| compound | space group | case | functional | remark | vacuum work function [eV] | measured |
|---|---|---|---|---|---|---|
| B1 lead monoselenide | - | (110) slab, 6.4 Å film | LDA | - | 4.54 | - |
| orthorhombic FeNiB2 | Pmn2_1 | (100) slab, 9.2 Å film | GGA-PBEsol | doubtful | 5.18 | - |
| trigonal NiCuAl | P3m1 | (11-20) slab, 8.0 Å film | GGA-PBEsol | - | 4.41 | - |
| hexagonal hafnium(III) nitride | P6_3/mmc | (10-10) slab, 5.4 Å film | vdW-DF-C09 | - | 3.41 | HfN (Fm-3m): work function 3.7 eV |
| D023 zirconium trialuminide | I4/mmm | (100) slab, 8.0 Å film | r²SCAN | - | 4.32 | ZrAl3 (phase not stated): work function 3.31 eV (1400 K, approximate) |
| trigonal Au5CuSn6 | P-3m1 | (10-10) slab, 11.2 Å film | r²SCAN | - | 4.46 | - |
| orthorhombic Ti2SiGe | Cmmm | (010) slab, 8.6 Å film | vdW-DF-C09 | - | 3.52 | - |
| Nb2C | Pnma | (100) surface, 10.9 Å film | GGA-PBE | - | 3.33 | - |